Fe2Nb2O7 [C2/m], (110) surface, 10.0 Å film
functional: r2SCAN+rVV10
ionization potential: 4.77 eV

Mg2CdHgSeTe3 [Pm]
functional: hybrid DFT (HSE06)
theoretical energy gap: 1.77 eV

Pd5Ag4Zn [P4/mmm]
functional: PET-OMAD-S (machine-learned potential)
Voigt–Reuss–Hill shear modulus: 38.74 GPa
Hill-averaged Young's modulus: 106.8 GPa
elastic constant C11: 200.1 GPa
elastic constant C12: 90.79 GPa
elastic constant C13: 142.3 GPa
elastic constant C33: 164.4 GPa

Sc2IrO6 [P42/mnm], (001) surface, 14.0 Å film
functional: DFT-PBEsol
specific surface energy: 1.46 J m⁻²

CaNbSi2O7 [C2], neutral oxygen monovacancy (V_O) (site 1 of 4), 33-atom supercell
functional: hybrid DFT (HSE06)
D(E) averaged from about 0.4 eV below to about 0.4 eV above EF: 0.253 states/eV per atom

Cu4GaTe5 [Cm], neutral tellurium monovacancy (V_Te) (site 3 of 5), 30-atom supercell
functional: hybrid DFT (HSE06)
D(E) averaged from about 0.4 eV below to about 0.4 eV above EF: 0.476 states/eV per atom

HfMoSi(10-10) surface [P-62m], 6.1 Å thick layer
functional: hybrid DFT (HSE06)
remark: doubtful: it includes the strain energy of another functional's geometry
specific surface energy: 2.56 J m⁻²

Hf4TiN5 [I4/m]
functional: DFT-PBEsol
D(E) averaged from about 0.2 eV below to about 0.2 eV above EF: 0.365 states/eV per atom

Cd5ZnS6 [Pm], Al substituting for Cd (site 1 of 5), 1 in 20
functional: SevenNet-0 (machine-learned potential)
substitution energy: -1.23 eV

SrWGaO5(110) surface [C2/c], 10.3 Å thick layer
functional: HISS
ionization potential: 2.76 eV

TaTi2SnS8 [C2/m]
functional: rVV10
D(E) averaged from about 0.4 eV below to about 0.4 eV above EF: 0.413 states/eV per atom

barium ruthenate [P6_3mc], iron-for-ruthenium substitution (Fe_Ru), 16.7% Fe-doped
functional: rVV10+U
remark: doubtful: the cells may be in different spin or electronic states, so their differences needn't come from the stated change
D(E) averaged from about 0.4 eV below to about 0.4 eV above EF: 0.424 states/eV per atom
spin polarization P close to the Fermi level: 14.94 %
total magnetic moment per cell: 1.179 Bohr magnetons
highest spin moment of any atom: 3.089 Bohr magnetons

Ba2La2Co4O11 [Pmmm], neutral O vacancy (site 4 of 6), 38-atom cell, from the pure elements
functional: DFT-PBEsol
defect formation enthalpy ΔHf: 2.62 eV

YRhAu2 [P4/mmm], neutral rhodium monovacancy (V_Rh), 32-atom supercell, referenced to the pure elements
functional: r2SCAN+SOC
defect formation enthalpy ΔHf: 1.42 eV

Ta2Nb2AsP7 [P1]
functional: PET-OMat-S (machine-learned potential)
E_f: -0.60 eV per atom

Sc4Ni2ZnGa [R-3m]
functional: DFT (r2SCAN)
E_f: -0.50 eV per atom